Task: estimate the OFR2 result for Cd substituting for Al (site 2 of 2) in La9Al3N2 (space group P-3m1) (1 in 6).
Answer: N(E) within ~0.4 eV of E$_F$ 0.920 states/eV per atom